Calculated properties

formula & space group & method & enthalpy of mixing ΔH_mix from the Cm end members GaAlS3 and GaAlSe3 [meV atom⁻¹] \\
\hline
GaAlSeS2 & Cm & GGA-PBEsol & -1.273 \\